DFT results

CrMn$_{3}$O$_{4}$ (space group Cmmm), carriers: holes
functional: hybrid DFT (HSE06)
remark: without spin-orbit coupling
hole mass in HSE06, in the lightest direction: 1.35 mₑ
hole mass in HSE06, in the heaviest direction: 5.99 mₑ
assured density-of-states mass of the holes in HSE06: 4.48 mₑ
complexity factor of the holes in HSE06: 2.5
assured complexity factor of the holes in HSE06: 2.5
least vertical distance from the holes' band to the next, near its edge, in HSE06: 0.49 eV

W$_{2}$SrO$_{6}$ (space group C2/m)
functional: r2SCAN+U
energy of formation: -2.47 eV/atom

SnCs$_{2}$Sb$_{2}$ (space group Ibam)
functional: r2SCAN+rVV10
computed least direct gap: 1.04 eV

Nb$_{3}$YO$_{6}$ (space group Cm)
functional: hybrid DFT (HSE06)
lattice thermal conductivity along a at 300 K by the Boltzmann equation in HSE06: 8.41 W/(m K)
lattice thermal conductivity along b at 300 K by the Boltzmann equation in HSE06: 7.73 W/(m K)
lattice thermal conductivity along c at 300 K by the Boltzmann equation in HSE06: 7.00 W/(m K)
free path beyond which half of the heat is carried at 300 K by the Boltzmann equation in HSE06: 44.9 nm
mean lattice thermal conductivity with one isotope of each element at 300 K by the Boltzmann equation in HSE06: 7.71 W/(m K)
share of the heat-carrying phonons' scattering that is by four-phonon collisions at 300 K by the Boltzmann equation in HSE06: 3.7 %

Re4Os2Ir (space group P21/m)
functional: DFT (r2SCAN)
volume: 14.4 Å³/atom

SnTi$_{2}$Al$_{2}$Si$_{2}$O$_{13}$ (space group P312), (11$\bar{2}$0) facet
functional: DFT (r2SCAN)
ionization energy: 8.17 eV

NO$_{2}$SbF$_{6}$ (space group Cmmm)
functional: hybrid DFT (HSE06)
computed least direct gap: 5.82 eV

omeiite (OsAs$_{2}$), (1 1 0) facet
functional: DFT (r2SCAN)
surface energy: 1.67 J/m2

SnIn$_{4}$S$_{4}$ (space group Pa$\bar{3}$)
functional: HSEsol
static permittivity: 11.1

NH$_{4}$MgF$_{3}$ (space group P$\bar{4}$m2)
functional: rev-vdW-DF2
volume: 7.6 Å³/atom

CaSrSb$_{2}$S$_{4}$F$_{2}$ (space group P2$_{1}$)
functional: r2SCAN+rVV10
density: 4.05 g/cm³
energy above competing phases: 6 meV/atom
cohesive energy: 4.35 eV/atom

Al$_{4}$Li (space group I4/m)
functional: r2SCAN, for the best-conducting or the mean polarisation
energy of the lowest plasmon for the best-conducting or the mean polarisation: 14.98 eV